Task: estimate the a collision-limit estimate on ωB97M(2)//PBE0-D3(BJ) with Lindemann falloff result for the gas-phase reaction AlH2(MeCp) → AlH(MeCp) + H (remark: not checked against measurements).
Answer: log10 of an upper bound on the rate constant in s⁻¹ (300 °C, in 100 Pa of N2) -14.0

Task: estimate the a collision-limit estimate on PBE0-D3(BJ) with Lindemann falloff result for the gas-phase reaction Al(N(CH3)2)2Cl → Al(N(CH3)2)Cl + N(CH3)2 (remark: not checked against measurements).
Answer: log10 of an upper bound on the rate constant in s⁻¹ (300 °C, in 100 Pa of N2) -12.7

Task: estimate the a collision-limit estimate on PBE0-D3(BJ) with Lindemann falloff result for the gas-phase reaction Rh(C2H4)2(acac) → Rh(C2H4)2 + acac (acac: acetylacetonate) (remark: not checked against measurements).
Answer: log10 of an upper bound on the rate constant in s⁻¹ (300 °C, in 100 Pa of N2) -10.5

Task: estimate the a collision-limit estimate on r2SCAN-D4//PBE0-D3(BJ) with Lindemann falloff result for the gas-phase reaction SiH2Cl2 → SiHCl2 + H (remark: not checked against measurements).
Answer: log10 of an upper bound on the rate constant in s⁻¹ (300 °C, in 100 Pa of N2) -18.3